DFT results

At the r²SCAN ΔSCF level, an O$_{\mathrm{i}}$ center in wurtzite aluminum nitride [P6$_3$mc] (charge -2, atom: Al with 1 O at 1.79 Å and 4 N at 1.96 to 2.01 Å, 1.8 Å from the defect) (remark: such values missed their lab check, which had only other elements) shows a core-level Al 2p binding-energy shift (relative to the perfect crystal) of -1.25 eV, an initial-state part of the Al 2p shift (relative to the perfect crystal) of -1.20 eV and a final-state (screening) part of the Al 2p shift (relative to the perfect crystal) of -0.05 eV.

According to PBEsol ΔSCF on r²SCAN geometries, the O$_{\mathrm{i}}$–Cl$_{\mathrm{O}}$ center in corundum (aluminum oxide) (charge +1, atom: Al with 5 O at 1.76 to 2.04 Å and 1 Cl at 2.30 Å, 2.3 Å from the defect) (remark: such values missed their lab check, which had only other elements) has a core-level Al 2p binding-energy shift (relative to the perfect crystal) of 0.72 eV.